Simulation summary

compound & symmetry & system & functional & remark & result \\
\hline
tetragonal CsRbGe$_{2}$Cl$_{6}$ & P4/mmm, tetragonal & - & GGA-PBE & - & CBM effective mass 0.14 m_e \\
trigonal LaLuO$_{3}$ & P3m1, trigonal & - & PBE+D3(BJ) & without LO-TO splitting & highest optical phonon frequency at Γ 519 1/cm \\
CoCrS$_{2}$Br$_{2}$ & - & two-dimensional structure & optB86b-vdW & doubtful & electron work function 5.7 eV \\
trigonal Ga$_{3}$SbB$_{2}$N$_{6}$ & P3m1, trigonal & - & PET-OMAD-S (machine-learned potential) & doubtful: it includes the strain energy of another functional's geometry & formation energy 0.1 eV atom⁻¹ \\